DFT results

We ran r2SCAN on Mg/Zr co-substituted wurtzite Al0.75Sc0.25N with cation-site fractions of 2.08% Mg and 2.08% Zr (cell and ions relaxed to zero stress, single Al34Sc12ZrMgN48 SQS cell) (remark: the same calculation in r2SCAN+rVV10 missed its lab check) and found that its electronic dielectric constant in the basal plane is 4.85 and its out-of-plane optical dielectric constant (parallel to c) is 5.07.
We ran r2SCAN on wurtzite GaN with Zn on 12.5% of the cation sites and Hf on 12.5% of the cation sites (stress-free, one quasi-random Ga36Zn6Hf6N48 cell) (remark: the same calculation in r2SCAN+rVV10 missed its lab check) and found that its electronic dielectric constant in the basal plane is 5.77 and its out-of-plane optical dielectric constant (parallel to c) is 6.02.
When Al-doped wurtzite ZnO with Al on 8.33% of cation sites and charge-compensating vacancies on 4.17% of cation sites (cell and ions relaxed to zero stress, single Zn42Al4O48 SQS cell) is calculated with r2SCAN+rVV10 (remark: this method missed its lab check), the electronic dielectric constant in the basal plane is 4.04 and the out-of-plane optical dielectric constant (parallel to c) is 4.11.
When Ca/Ti co-substituted wurtzite GaN with cation-site fractions of 8.33% Ca and 8.33% Ti (cell and ions relaxed to zero stress, single Ga40Ca4Ti4N48 SQS cell) is calculated with PBEsol (remark: the same calculation in r2SCAN+rVV10 missed its lab check), the electronic dielectric constant in the basal plane is 6.30 and the out-of-plane optical dielectric constant (parallel to c) is 6.58.
We ran PBEsol on wz-AlN with a cation-site Sc concentration of 41.7% ((0001) thin film under -3% biaxial strain, one quasirandom Al28Sc20N48 supercell) (remark: the same calculation in r2SCAN+rVV10 missed its lab check) and found that its electronic dielectric constant in the basal plane is 5.57 and its out-of-plane optical dielectric constant (parallel to c) is 5.82.
When wz-Al0.67Sc0.33N with a cation-site B concentration of 8.33% ((0001) thin film under +2% biaxial strain, one quasirandom Al28Sc16B4N48 supercell) is calculated with r2SCAN+rVV10 (remark: this method missed its lab check), the electronic dielectric constant in the basal plane is 5.15 and the out-of-plane optical dielectric constant (parallel to c) is 5.44.
When wz-ZnO with a cation-site Mg concentration of 25% (cell and ions relaxed to zero stress, single Zn36Mg12O48 SQS cell) is calculated with HSE06 (remark: the same calculation in r2SCAN+rVV10 missed its lab check), the electronic dielectric constant in the basal plane is 3.42 and the out-of-plane optical dielectric constant (parallel to c) is 3.48.
When Sr/Ti co-substituted wurtzite AlN with cation-site fractions of 8.33% Sr and 8.33% Ti (cell and ions relaxed to zero stress, single Al40Sr4Ti4N48 SQS cell) is calculated with HSE06 (remark: the same calculation in r2SCAN+rVV10 missed its lab check), the electronic dielectric constant in the basal plane is 4.62 and the out-of-plane optical dielectric constant (parallel to c) is 4.85.
When wurtzite GaN with Sr on 25% of the cation sites and Ge on 25% of the cation sites (stress-free, one quasi-random Ga24Sr12Ge12N48 cell) is calculated with r2SCAN (remark: the same calculation in r2SCAN+rVV10 missed its lab check; the gap is narrow, which makes responses unsure), the electronic dielectric constant in the basal plane is 5.98 and the out-of-plane optical dielectric constant (parallel to c) is 6.00.
We ran HSE06 on wz-Ga0.75Sc0.25N with a cation-site Lu concentration of 4.17% (cell and ions relaxed to zero stress, single Ga34Sc12Lu2N48 SQS cell) (remark: the same calculation in r2SCAN+rVV10 missed its lab check) and found that its electronic dielectric constant in the basal plane is 5.35 and its out-of-plane optical dielectric constant (parallel to c) is 5.47.
When Ca/Hf co-substituted wurtzite Al0.67Sc0.33N with cation-site fractions of 2.08% Ca and 2.08% Hf (cell and ions relaxed to zero stress, single Al30Sc16HfCaN48 SQS cell) is calculated with LDA (remark: the same calculation in r2SCAN+rVV10 missed its lab check), the electronic dielectric constant in the basal plane is 5.46 and the out-of-plane optical dielectric constant (parallel to c) is 5.77.
We ran r2SCAN+rVV10 on wz-AlN with a cation-site Sc concentration of 50% ((0001) thin film under -2% biaxial strain, one quasirandom Al24Sc24N48 supercell) (remark: this method missed its lab check) and found that its electronic dielectric constant in the basal plane is 5.29 and its out-of-plane optical dielectric constant (parallel to c) is 5.58.
We ran HSE06 on wurtzite ZnO with Li on 25% of the cation sites and In on 25% of the cation sites (stress-free, one quasi-random Zn24Li12In12O48 cell) (remark: the same calculation in r2SCAN+rVV10 missed its lab check) and found that its electronic dielectric constant in the basal plane is 3.64 and its out-of-plane optical dielectric constant (parallel to c) is 3.74.
We ran r2SCAN+rVV10 on wz-AlN with a cation-site In concentration of 16.7% ((0001) thin film under +1% biaxial strain, one quasirandom Al40In8N48 supercell) (remark: this method missed its lab check) and found that its electronic dielectric constant in the basal plane is 4.62 and its out-of-plane optical dielectric constant (parallel to c) is 4.80.
When wurtzite Al0.83Sc0.17N with In on 16.7% of the cation sites (stress-free, one quasi-random Al32Sc8In8N48 cell) is calculated with PBEsol (remark: the same calculation in r2SCAN+rVV10 missed its lab check), the electronic dielectric constant in the basal plane is 5.42 and the out-of-plane optical dielectric constant (parallel to c) is 5.68.
We ran r2SCAN on Ca/V co-substituted wurtzite AlN with cation-site fractions of 33.3% Ca and 16.7% V (cell and ions relaxed to zero stress, single Al24Ca16V8N48 SQS cell) (remark: the same calculation in r2SCAN+rVV10 missed its lab check) and found that its electronic dielectric constant in the basal plane is 5.79 and its out-of-plane optical dielectric constant (parallel to c) is 5.85.
When Ca/Si co-substituted wurtzite AlN with cation-site fractions of 16.7% Ca and 16.7% Si (cell and ions relaxed to zero stress, single Al32Ca8Si8N48 SQS cell) is calculated with HSE06 (remark: the same calculation in r2SCAN+rVV10 missed its lab check), the electronic dielectric constant in the basal plane is 4.35 and the out-of-plane optical dielectric constant (parallel to c) is 4.46.
When wurtzite AlN with Ca on 12.5% of the cation sites and Ge on 12.5% of the cation sites (stress-free, one quasi-random Al36Ca6Ge6N48 cell) is calculated with HSE06 (remark: the same calculation in r2SCAN+rVV10 missed its lab check), the electronic dielectric constant in the basal plane is 4.42 and the out-of-plane optical dielectric constant (parallel to c) is 4.54.
When Mg/Hf co-substituted wurtzite GaN with cation-site fractions of 8.33% Mg and 8.33% Hf ((0001) thin film under +2% biaxial strain, one quasirandom Ga40Mg4Hf4N48 supercell) is calculated with r2SCAN (remark: the same calculation in r2SCAN+rVV10 missed its lab check), the electronic dielectric constant in the basal plane is 5.63 and the out-of-plane optical dielectric constant (parallel to c) is 5.72.
We ran r2SCAN on Ca/Zr co-substituted wurtzite AlN with cation-site fractions of 8.33% Ca and 8.33% Zr ((0001) thin film under +3% biaxial strain, one quasirandom Al40Ca4Zr4N48 supercell) (remark: the same calculation in r2SCAN+rVV10 missed its lab check) and found that its electronic dielectric constant in the basal plane is 4.73 and its out-of-plane optical dielectric constant (parallel to c) is 4.93.
When Sr/Zr co-substituted wurtzite GaN with cation-site fractions of 25% Sr and 25% Zr (cell and ions relaxed to zero stress, single Ga24Sr12Zr12N48 SQS cell) is calculated with HSE06 (remark: the same calculation in r2SCAN+rVV10 missed its lab check), the electronic dielectric constant in the basal plane is 5.72 and the out-of-plane optical dielectric constant (parallel to c) is 5.74.
When wz-ZnO with a cation-site Mg concentration of 33.3% ((0001) thin film under +2% biaxial strain, one quasirandom Zn32Mg16O48 supercell) is calculated with PBEsol (remark: the same calculation in r2SCAN+rVV10 missed its lab check), the electronic dielectric constant in the basal plane is 4.14 and the out-of-plane optical dielectric constant (parallel to c) is 4.21.
We ran PBEsol on wz-Al0.67Sc0.33N with a cation-site Ga concentration of 8.33% (cell and ions relaxed to zero stress, single Al28Sc16Ga4N48 SQS cell) (remark: the same calculation in r2SCAN+rVV10 missed its lab check) and found that its electronic dielectric constant in the basal plane is 5.50 and its out-of-plane optical dielectric constant (parallel to c) is 5.81.
When magnesium-doped wurtzite ZnO, 25% of cation sites, column-ordered along the c direction (σ = 0, Zn36Mg12O48 supercell) is calculated with HSE06 (remark: the same calculation in r2SCAN+rVV10 missed its lab check), the electronic dielectric constant in the basal plane is 3.42 and the out-of-plane optical dielectric constant (parallel to c) is 3.48.